formula, symmetry, method, remark, energy of formation [eV/atom], expt.
LiVCoAl, F-43m, HSE06, -, -0.14, -
Rb4Li4Te3Se, I4mm, GGA-PBEsol, -, -1.09, -
SrPtGa2, R-3m, PET-OMat-S (machine-learned potential), -, -0.68, -
W2VSe4Te2, P3m1, rVV10, -, -0.34, -
Mg4SO3, Amm2, r²SCAN, -, -2.41, -
TiSiO4, Cmmm, vdW-DF2, doubtful: it includes the strain energy of another functional's geometry, -2.92, -
Ga8P5Sb3, Pm, PET-OMAD-S (machine-learned potential), -, -0.25, -
GaAlP2, P2_1/m, PET-OMAD-S (machine-learned potential), -, -0.30, -
MgAgSeSO6, Cm, GGA-PBEsol, -, -1.20, -
SiC, P-4m2, SCAN, doubtful: it includes the strain energy of another functional's geometry, 0.57, "SiC (β, cubic, F-43m): formation enthalpy = -65.3 kJ/mol, or -0.338 eV/atom (298 K)"
LuCoH6, R-3m, TPSS, -, -0.30, -
BaLaCuO4, I4mm, r²SCAN, -, -2.41, -